Task: estimate the rVV10 result for TiOCl (Pmmn) (+3% biaxial strain in the (001) plane) (remark: doubtful).
Answer: energy relative to the unstrained cell 14.31 meV/atom

Task: estimate the MACE-MPA-0 (machine-learned potential) result for WFeCo₂P₂ (Pmc2₁, no. 26) ((001) in-plane biaxial strain of -3%).
Answer: energy relative to the unstrained cell 25.04 meV/atom and mean in-plane stress, positive in tension -12.14 GPa

Q: What does PET-OMAD-S (machine-learned potential) give for Hg₂SeTe (P3m1, no. 156) (+2.4% uniaxial deformation along [11-20])?
A: The energy relative to the unstrained cell is 1.788 meV/atom and the uniaxial stress, positive in tension is 0.748 GPa.

Task: estimate the PBEsol result for AgCu₇O₄ (P2/m, no. 10) ((010) in-plane biaxial strain of +0.75%).
Answer: energy relative to the unstrained cell 0.305 meV/atom and mean in-plane stress, positive in tension 0.530 GPa

Task: estimate the PET-MAD-S 1.6 (machine-learned potential) result for ZrTi₂N₃ (P-3m1, no. 164) ((0001) in-plane biaxial strain of +3%).
Answer: energy relative to the unstrained cell 21.93 meV/atom and mean in-plane stress, positive in tension 11.19 GPa

Task: estimate the PET-OMat-S (machine-learned potential) result for zinc-blende GaBi (F-43m) (+1.6% uniaxial strain along [001]).
Answer: energy relative to the unstrained cell 1.083 meV/atom and uniaxial stress, positive in tension 0.599 GPa

Q: What does PET-OMat-S+D3(BJ) (machine-learned potential) give for α-Bi₂SeO₅ ((100) in-plane biaxial strain of -1.5%)?
A: The energy relative to the unstrained cell is 2.744 meV/atom and the mean in-plane stress, positive in tension is -1.803 GPa.

Task: estimate the PET-MAD-S 1.6 (machine-learned potential) result for AlCu (P2₁/m, no. 11) ((010) in-plane biaxial strain of +1%).
Answer: energy relative to the unstrained cell 1.403 meV/atom and mean in-plane stress, positive in tension 1.637 GPa

Task: estimate the PBE result for ZrHfO₄ (P-4m2, no. 115) ((001) in-plane biaxial strain of +2%).
Answer: energy relative to the unstrained cell 14.64 meV/atom and mean in-plane stress, positive in tension 10.18 GPa

Q: What does rev-vdW-DF2 give for cubic potassium bismuthide (-1% uniaxial deformation along [110])?
A: The energy relative to the unstrained cell is 0.187 meV/atom and the uniaxial stress, positive in tension is -0.151 GPa.

Q: What does non-SCC DFTB (tight binding) give for high cristobalite (silica) ((111) in-plane biaxial strain of -0.5%)?
A: The energy relative to the unstrained cell is 0.752 meV/atom and the mean in-plane stress, positive in tension is -1.489 GPa.

Task: estimate the PET-OMat-S (machine-learned potential) result for GeSi₅N₈ (R-3m, no. 166) ((0001) in-plane biaxial strain of -3%).
Answer: energy relative to the unstrained cell 39.40 meV/atom and mean in-plane stress, positive in tension -25.88 GPa